Calculated properties

* ZrPdZn (space group P63/mmc), (11-24) surface: r²SCAN surface energy 1.63 J m⁻²
* TiNd$_3$Sb$_5$ (space group P6$_3$/mcm), (11$\bar{2}$0) slab: r²SCAN surface energy 0.66 J m⁻²
* La8NbV7O32 (space group P1), (011) surface: r²SCAN surface energy 0.60 J m⁻²
* Sc16Co24Ir7Ag (space group C2/m), (11-1) surface: r²SCAN surface energy 2.12 J m⁻²
* Ta4Ni2C (space group Fd-3m), (100) surface, no spin: r²SCAN surface energy 3.32 J m⁻²
* Ga$_3$Zr$_2$ (space group Fdd2), (1 5 1) slab: PBEsol surface energy 1.77 J m⁻²
* GaY$_6$Se$_5$ (space group C2/m), (1 3 1) slab: r²SCAN+rVV10 surface energy 0.82 J m⁻²
* Mn3Fe3Cu2 (space group Pmmm), (001) surface: r²SCAN surface energy 1.85 J m⁻²
* o-hafnium(IV) oxide (space group Pca2$_1$), (1 1 1) slab: r²SCAN+rVV10 surface energy 1.70 J m⁻²
* WMg$_3$O$_6$ (space group P2$_1$/c), (1 1 $\bar{3}$) slab: r²SCAN surface energy 1.18 J m⁻²
* Sn$_{15}$Be$_{16}$TcAs$_{32}$ (space group P$\bar{4}$), (1 0 0) slab: r²SCAN surface energy 0.94 J m⁻²
* Al$_3$Ni$_7$La$_2$ (space group P2/m), (1 0 0) slab, no spin: r²SCAN+rVV10 surface energy 1.76 J m⁻²
* Hf3MnFe8 (space group P3m1), (0001) surface: r²SCAN surface energy 2.33 J m⁻²
* Nb3Au (space group Pm-3n), (100) surface: r²SCAN+rVV10 surface energy 2.65 J m⁻²
* RuV$_3$Zr$_2$ (space group P6$_3$/mmc), (11$\bar{2}$0) slab: r²SCAN surface energy 2.39 J m⁻²
* ZnZr$_2$N (space group Cmcm), (1 3 0) slab: PBEsol surface energy 1.93 J m⁻²